First-principles data

[r2SCAN] a-InGaZnO4 at a low density of 5.24 g/cm³, O atom (bonded to 1 In, 1 Ga and 1 Zn; 3.84 Å from the defect) at an O vacancy (charge 0; the missing O was bonded to 2 In and 1 Ga; nearest metals In at 1.7 Å, In at 1.8 Å, Ga at 2.2 Å, Ga at 2.9 Å and In at 3.4 Å) (remark: such values missed their lab check; a learned potential made the glass): ¹⁷O C_Q = 5.78 MHz, EFG tensor asymmetry = 0.26
[DD-RSH-CAM] alpha-Si3N4, P at an interstitial site (P_i) (remark: a lower state may be missing; this method missed its lab check): (0/-) defect level above the top of the valence band = 4.09 eV, (0/-) defect level below the bottom of the conduction band = 3.17 eV, (-/3-) defect level above the top of the valence band = 5.59 eV, (-/3-) defect level below the bottom of the conduction band = 1.66 eV
[rev-vdW-DF2] adsorbed layer of H atoms on Rh(111), 1.01 nm² cell: eΦ at an adsorbate coverage of 23.8 per nm² = 5.39 eV, average Bader charge per adsorbate at a coverage of 23.8 nm⁻² = -0.12 e
[LDA] rutile-phase TiO2 containing 1 Al and 1 V in place of Ti atoms per 16 formula units, lowest arrangement found, stress-free, space group Cm, the ideal rutile cell's axes a ≤ b (remark: not checked against measurements; the cell is polar, so this may be a frozen ferroelectric's response; undoped rutile TiO2 comes out much too soft; includes local shifts around the defects): P_ionic from formal oxidation states = 8.0 μC cm⁻²
[a mean-field microkinetic model on RPBE//rev-vdW-DF2 (worse than guessing on published processes)] thermal ALD of TiSi2 on Si-terminated C54 TiSi2(111) using TiI4 followed by SiH3N(CH3)2, doses: 10 Pa for 2 s then 100 Pa for 10 s, with 5 s purges (remark: this model missed its lab check; some by-products' volatility is assumed; saturation is unsure, as dense layers rebuild the surface; no growth of TiSi2, with solid SiC favoured; that may be false, as this functional puts deposition too far uphill): net Si growth per cycle at 100 °C = 0.00 atoms/nm², net Ti growth per cycle at 100 °C = 0.00 atoms/nm²
[r2SCAN-D4//ωB97X-D3(BJ)] bond scission in a free ZrCl3(O2CH) molecule to form ZrCl3 and O2CH (remark: not checked against measurements): ΔE_diss(0 K) = 5.00 eV
[RPBE//rev-vdW-DF2] Ti(HBr)(NH)* → Ti(NH)* + HBr* on N/Ti-terminated TiN(100) (remark: freeing the products takes more than this barrier; a reactant or product has no intact minimum): activation energy (E_a) relative to the adsorbed reactant state = 0.40 eV
[r2SCAN] a-Ga-Zn-O (cation ratio Ga:Zn = 1:2), Ga atom (bonded to 4 O; 3.96 Å from the defect) at an O vacancy holding one H (charge +1; as H on metal; the missing O was bonded to 4 Zn; nearest metals Zn at 1.8 Å, Zn at 2.0 Å, Zn at 2.5 Å, Zn at 3.0 Å and Ga at 3.0 Å) (remark: such values missed their lab check; a learned potential made the glass): ⁷¹Ga quadrupole coupling C_Q (eQV_zz/h) = 25.6 MHz, EFG tensor asymmetry = 0.73
[transition-state theory on r2SCAN+rVV10 (no better than guessing on published processes)] bare Ru(0001) vs. a-TiO2 (4.1 OH/nm²), initial uptake of bis(ethylcyclopentadienyl)ruthenium after the inhibitor butanal (100 Pa; a layer with a one-molecule gap in each cell wherever it stays), precursor at 10 Pa (remark: this method missed its lab check on sticking probabilities; first steps on ideal surfaces, not a film's selectivity; one patch of a glass that a learned potential made; the limits are for a further step that takes 1 s or no time; this approach missed its lab check on selectivity; uptake on Ru(0001) may be too high; uptake on TiO2 is rough): lower bound on the orders of magnitude by which uptake is faster on Ru(0001) than on TiO2 at 150 °C = 0.0, upper estimate of log10 of the uptake rate on Ru(0001) relative to TiO2 at 150 °C = 13.8
[r2SCAN+rVV10] amorphous SiO2 bearing 4.1 silicon-bound CH3 groups per square nanometer, C atom (in C3H6O2; bonded to 2 O and C, and to C of the surface) of reacted EtCOOH (turned into C4H9O2 (with CH3 from the slab, on Si)), coverage 0.69 per nm² (remark: one small patch, and a learned potential made the glass; other products may be lower): distance from C to its nearest bonded O neighbour = 1.41 Å, largest bond length d(C–O) = 1.44 Å, length of the C–C bond = 1.53 Å, d(C_ads–C_surf) = 1.51 Å, z − z(top heavy atom of the adsorbate-free surface) = 0.8 Å
[LDA on r2SCAN+rVV10 geometries] ferroelectric Pca2_1 Hf0.5Zr0.5O2(111) film sandwiched between Ru(0001) electrodes under short-circuit conditions, 6 cation planes thick, ordered alloy, hcp Ru strained to fit the film, abrupt single-domain model, polarization counted from cubic fluorite, with 1/2 O removed and 1/2 F added for each outermost cation at its top interface (remark: not checked against measurements): difference in electron barrier height averaged over both contacts (upward minus downward polarisation) = 0.01 eV, energy difference between polarization states (up minus down) = -0.13 J m-2
[r2SCAN on HSE06 geometries] Si, Ru at an interstitial site (Ru_i), charge -1, spin 1/2, about D2d symmetry: N↑ − N↓ summed over all Ru atoms = 0.58 electrons, N↑ − N↓ summed over all Si atoms = 0.42 electrons